Calculated properties

CuIr2La2 (Immm, no. 71) by hybrid DFT (HSE06) => mean density of states in a window of roughly ±0.2 eV centred on E_F 0.437 states/eV per atom
SnCa3 (P63/m, no. 176), (10-10) surface plane, 12.4 Å thick layer by hybrid DFT (HSE06) => mean density of states in a window of roughly ±0.2 eV centred on E_F 0.320 states/eV per atom
Ag2Pd6B (Fm-3m, no. 225) by HSE12s => mean density of states in a window of roughly ±0.2 eV centred on E_F 0.214 states/eV per atom
Sn2GaNb5 (C2/c, no. 15), (100) surface plane, 10.6 Å thick layer by DFT-PBEsol => mean density of states in a window of roughly ±0.2 eV centred on E_F 0.849 states/eV per atom
TiIr5 (Cmmm), (100) surface, 7.6 Å film by DFT (r2SCAN) => mean density of states in a window of roughly ±0.2 eV centred on E_F 1.089 states/eV per atom
Ti3WRu2, (110) film, about 9 Å thick by rev-vdW-DF2 => mean density of states in a window of roughly ±0.2 eV centred on E_F 1.040 states/eV per atom
In3Mg8 (C2/m, no. 12), (100) surface plane, 9.6 Å thick layer by DFT (LDA) (remark: doubtful) => mean density of states in a window of roughly ±0.2 eV centred on E_F 0.557 states/eV per atom
Ru2PtAg (R3m), (11-20) surface, 6.8 Å film by hybrid DFT (HSE06) => mean density of states in a window of roughly ±0.2 eV centred on E_F 0.659 states/eV per atom
ZnGa4Al5 (P2/m) by HSEsol => mean density of states in a window of roughly ±0.2 eV centred on E_F 0.370 states/eV per atom
InLa2 (Pnma, no. 62), (010) surface plane, 5.5 Å thick layer by DFT (r2SCAN) => mean density of states in a window of roughly ±0.2 eV centred on E_F 1.399 states/eV per atom
MoCoP2 (P63/mmc, no. 194), (10-10) surface plane, 14.2 Å thick layer by WC => mean density of states in a window of roughly ±0.2 eV centred on E_F 0.580 states/eV per atom
AuAg2In (I-4m2) by r2SCAN+rVV10+SOC => mean density of states in a window of roughly ±0.2 eV centred on E_F 0.276 states/eV per atom, average band velocity magnitude at E_F 13.26 10⁵ m/s
Ir2La3Ca2 (C2/m, no. 12), (110) surface plane, 3.7 Å thick layer by vdW-DF2 => mean density of states in a window of roughly ±0.2 eV centred on E_F 0.963 states/eV per atom
Sc2AsS (R-3m, no. 166), (11-20) surface plane, 13.1 Å thick layer by DFT (LDA) => mean density of states in a window of roughly ±0.2 eV centred on E_F 0.534 states/eV per atom
Zn6HfSc2 (P6/mmm, no. 191), (10-10) surface plane, 12.9 Å thick layer by HISS => mean density of states in a window of roughly ±0.2 eV centred on E_F 0.640 states/eV per atom
Ca2Pd2Cu, (100) film, about 7 Å thick (on the ordered crystal's own axes), with Ba for the outermost Ca by hybrid DFT (HSE06) => mean density of states in a window of roughly ±0.2 eV centred on E_F 0.310 states/eV per atom